First-principles data

PBEsol run on Ga5N2Sb3 (space group #160) (remark: without LO-TO splitting) finished: highest phonon wavenumber at q = 0 (without LO–TO splitting) = 604 cm^-1